DFT results

LiNbO3-type O3SnZn (R3c, no. 161) (carriers: electrons) was studied in PBEsol, with HSE06's band energies, where its electron mobility from full matrix elements, along the best axis equals 260 cm²/(V s), its electron mobility in the basal plane, where the crystal is tetragonal, trigonal or hexagonal equals 260 cm²/(V s), its electron mobility along c equals 220 cm²/(V s), its weighted electron mobility, the mobility times the density-of-states mass to the power 3/2 equals 29 cm²/(V s), its momentum relaxation time of electrons equals 34 fs and its size of the Seebeck coefficient with 10¹⁸ electrons per cm³, by that model equals 260 μV/K.
AlRuSc2 (P4/mmm, no. 123) was studied in SCAN, where its formation energy equals -0.66 eV/atom.
BaLaY3Si3O13 (P63) (temperature: 300) was studied in Boltzmann equation in the hybrid HSE06, where its mean lattice thermal conductivity at 300 K by the Boltzmann equation in HSE06 equals 1.65 W/(m K), its lattice thermal conductivity in its worst direction at 300 K by the Boltzmann equation in HSE06 equals 1.47 W/(m K), its ratio of the best direction's lattice thermal conductivity to the worst's at 300 K by the Boltzmann equation in HSE06 equals 1.18, its mean width of the phonons, as a share of their frequency, in HSE06 at 300 K equals 3.3 % and its share of the lattice thermal conductivity that is tunnelling between modes at 300 K by the Boltzmann equation in HSE06 equals 31.53 %.
Within DD-r2SCANH with spin-orbit coupling, CdO3Zn2 (Imm2, no. 44) is found to have an excess of the least direct gap over the band gap by DD-r2SCANH of 0.00 eV.
Within an independent-particle absorption spectrum (r2SCAN, shifted to HSE06's gap), YSiHBrF3 (Pm) is found to have a computed height of the onset of absorption above the band gap of 0.00 eV, a birefringence at 589 nm of 0.291 and a refractive index at 589 nm of 1.80.
The (010) surface plane of HfNO3Ta (Amm2, no. 38) was studied in r2SCAN, where its surface energy equals 1.27 J/m2.
ScGaO3 (P63cm) was studied in HSE06, where its formation energy equals -2.84 eV/atom.
CaN4 (I4/mmm, no. 139) (wavelength: 633, thickness: 10) was studied in r2SCAN, where its contrast of the reflectance between polarisations at 633 nm equals 70 points.
O3Zr (P2_1/m, no. 11) was studied in r2SCAN, where its bulk modulus equals 64 GPa.
BiFeNaNbO6 (R3, no. 146) was studied in a learned potential, harmonic, on a structure that the potential relaxed and DFT didn't, where its lowest optical phonon at Γ (negative if imaginary) by a learned potential equals 95 cm⁻¹, its highest phonon at Γ without the LO shift by a learned potential equals 834 cm⁻¹, its lowest phonon among the waves that double the cell (negative if imaginary) by a learned potential equals 47 cm⁻¹, its most imaginary phonon (negative, or 0 if there is none) by a learned potential equals 0 cm⁻¹, its top of the phonon spectrum by a learned potential equals 849 cm⁻¹ and its mean phonon frequency by a learned potential equals 323 cm⁻¹.
Within r2SCAN, with independent particles, BaGeMg (P4/nmm, no. 129) is found to have a film's extinction coefficient k at 193 nm of 1.85 and a film's refractive index n at 193 nm of 0.72.
The (10-10) surface plane of covellite CuS was studied in r2SCAN, where its surface energy equals 0.47 J/m2.